Calculated properties

Formula & Space group & System & Method & Scalar surface stress ½ Tr f (positive if tensile) [N/m] \\
\hline
cubic double perovskite NaBa$_2$OsO$_6$(110) surface & - & terminated by 2 O over NaBa$_2$OsO$_2$ & r²SCAN & 0.0 \\
monoclinic Nb$_6$C$_5$(010) surface & C2/m & terminated by half a plane of Nb$_2$C over 2 C & r²SCAN & 1.9 \\
LaPdAs$_2$(001) surface & Cmcm & terminated by LaPdAs$_2$ over LaPdAs$_2$ & r²SCAN & 0.4 \\
CuAu-I-type MnIr(001) surface & - & terminated by half a plane of Mn over Ir & r²SCAN & 0.1 \\
Hf3Ga2Sb & Pbcm & (010) surface, ending in Hf over Sb & r²SCAN & 1.8 \\
carborundum(10-10) surface & P6$_3$mc & terminated by SiC (out of Si$_5$C$_5$) over Si$_4$C$_4$ (out of Si$_5$C$_5$) and Si$_6$C$_6$ & r²SCAN & -0.5 \\
Ag6MnF12 & R-3 & (11-20) surface, ending in AgF over AgF and F & r²SCAN & -0.1 \\
Mg$_3$Pt(0001) surface & P6$_3$/mmc & terminated by Mg over MgPt & r²SCAN & 1.8 \\
Hf$_4$N(111) surface & Pm-3m & terminated by half a plane of N over 4 Hf & r²SCAN & -1.1 \\
Ca$_2$PdPtZn(010) surface & Imm2 & terminated by Ca over PdPtZn & r²SCAN & 1.5 \\
Y$_5$MgCu$_4$(101) surface & P4/mmm & terminated by half a plane of YMg over Y & r²SCAN & 0.7 \\
BaSrCa2Te4 & P2/m & (111) surface, ending in BaSrCa2Te4 over BaSrCa2Te4 & r²SCAN+rVV10 & 0.7 \\